With r2SCAN molecular dynamics, we obtain for the recoil ejection of Ge from the surface of Si0.5Ge0.5(100)-p(2×2) (clean, buckled dimers) (single recoil event of 8.459 eV, Ge knocked outward at 0° to the surface normal, starting 0.05 Å below the highest atom, 3 Ge-Si bonds to the substrate, 1.22 nm² supercell at 0 K) a spin moment inside the atomic spheres of the germanium at 10.69 fs of 0.00 μ_B, a spin moment inside the atomic spheres of the germanium at 23.09 fs of 0.00 μ_B, a spin moment inside the atomic spheres of the germanium at 37.33 fs of 0.00 μ_B, a spin moment inside the atomic spheres of the germanium at 51.22 fs of 0.44 μ_B, a spin moment inside the atomic spheres of the germanium at 70.45 fs of 0.54 μ_B and a spin moment inside the atomic spheres of the germanium at 92.23 fs of 0.62 μ_B.